DFT results

missing O atom near the interface of amorphous La₂O₃ with amorphous HfO₂, 0.5 Å into the amorphous HfO2 from interface 1 | HISS (remark: one site in one model; the glass itself may hold the carrier; the same calculation in HSE06 missed its lab check) | trap energy E_T − E_V for the 0/-1 transition, with respect to the a-La₂O₃ valence band 4.89 eV | trap energy E_T − E_V for the -1/-2 transition, with respect to the a-La₂O₃ valence band 5.00 eV